Calculations on Tl2CuCo3F12 (P1, #1) with r²SCAN+U shifted to the HSE06 gap yield a n (λ = 589 nm, E at 58° to c) of 0.95, a n(589 nm) at 55° from the b axis of 1.48 and a refractive index at 589 nm in a direction 41° from the a axis of 1.78.
Calculations on SrNiF5 (P21/c, #14) with r²SCAN+U shifted to the HSE06 gap yield a n (λ = 589 nm, E at 5° to c) of 1.57, a n (λ = 589 nm, E nearly ⊥ bc) of 1.69 and a b-axis refractive index at 589 nm of 1.69.